Simulation summary

optB88-vdW//r2SCAN+rVV10 predicts that the reaction SiMe2(C2H4CF3)(NMe2) → SiMe2(C2H4CF3)* + NMe2* (SiMe2(C2H4CF3)(NMe2) = (dimethylamino)dimethyl(3,3,3-trifluoropropyl)silane) on amorphous HfO₂ with 6.7×10¹⁴ OH/cm² (simulation cell cross-section 1.19 nm²) (remark: not checked against measurements; one patch of a glass that a learned potential made; other bonds change too) has a reaction energy (from the separated reactants to the adsorbed products) of -0.75 eV.